Simulation summary

Task: estimate the hybrid DFT (HSE06) result for the point defect Sb_Bi in Bi₂O₂Se (No. 139) (1 in 18).
Answer: calculated maximum gap around the Fermi energy 1.325 eV and calculated energy of the lowest unoccupied state relative to the highest occupied state 1.325 eV

Task: estimate the DFT (PBEsol) result for the (10-10) surface of Hf2VC3 (P-3m1) (10.9 Å film).
Answer: calculated Eg 0.00 eV

Task: estimate the DFT (r2SCAN) result for the ordered In₀.₇₅Ga₀.₂₅P₀.₂₅Sb₀.₇₅ (112̄0) surface (No. 160) (4.4 Å film).
Answer: ⟨dNN⟩ 2.616 angstrom, height difference between the highest and lowest nuclei in the film 3.158 angstrom and minimum distance between any two atoms 2.493 angstrom

Q: What does DFT (r2SCAN) give for a slab cut parallel to the (100) plane of RhPtLaGe₂ (about 8 Å thick (on the ordered crystal's own axes), with Ir for the outermost Pt)?
A: The E_vac − EF is 3.91 eV.

Q: What does DFT (PBEsol) give for the Ni₄CaSb₂ (100) surface (No. 140) (7.6 Å film)?
A: The density of states within about 0.2 eV of the Fermi energy is 0.779 states/eV per atom.

Task: estimate the hybrid DFT (HSE06) result for the point defect F_Cl (2-fold site) in RbCl₃ (No. 166) (8.33% F).
Answer: calculated energy of the lowest unoccupied state relative to the highest occupied state 3.119 eV

Q: What does optB86b-vdW give for α-ThSi2-type CaSi₂?
A: The density of states within about 0.4 eV of the Fermi energy is 0.286 states/eV per atom.

Task: estimate the DFT (PBEsol) result for the CeSb (001) surface (No. 225) (12.5 Å film).
Answer: ⟨dNN⟩ 3.096 angstrom, height difference between the highest and lowest nuclei in the film 9.605 angstrom and minimum distance between any two atoms 3.062 angstrom

Task: estimate the mBEEF result for a neutral Al-on-Ni antisite in MgRuNiAl (F-43m) (32-atom cell).
Answer: density of states within about 0.4 eV of the Fermi energy 0.312 states/eV per atom

Q: What does DFT (r2SCAN) give for the (100) surface of BaCuSi (P4/nmm) (8.3 Å film)?
A: The E_vac − EF is 2.78 eV.

Q: What does DFT (r2SCAN) give for the VZnO₃ (010) surface (No. 63) (10.2 Å film)?
A: The highest spin moment of any atom is 0.803 μB.

Task: estimate the r2SCAN+SOC result for Ga₃Rh₄Sc (No. 166) (remark: doubtful: it includes the strain energy of another functional's geometry).
Answer: ΔEf -0.90 eV per atom